{"compound": "BaCaI4", "space_group": "P212121", "method": "HSEsol", "magnetic moment per atom [μ_B/atom]": 0.0}